DFT results

Sc5Si2Te2 in Cmce by r2SCAN meta-GGA -> energy of formation -1.1 eV/atom
NiRhVS4 in Imma by r2SCAN meta-GGA -> energy of formation -0.8 eV/atom